{"compound": "HfTiSe2Te2", "space_group": "P3m1", "system": "Nb substituting for Ti, 1 in 4", "method": "PBE", "remark": "doubtful", "density of states within about 0.4 eV of the Fermi level [states/eV per atom]": 0.366}
{"compound": "Li₄PdCdIn₂", "space_group": "R3m", "method": "PBEsol", "density of states within about 0.4 eV of the Fermi level [states/eV per atom]": 0.343}
{"compound": "cubic cobalt hexafluorozirconate", "method": "optB88-vdW", "density of states within about 0.4 eV of the Fermi level [states/eV per atom]": 0.512, "spin polarisation near the Fermi level [%]": -100, "largest spin moment on one atom [μB]": 2.684}
{"compound": "CrTaSe4", "space_group": "P-6m2", "method": "PBE", "remark": "doubtful", "density of states within about 0.4 eV of the Fermi level [states/eV per atom]": 0.468}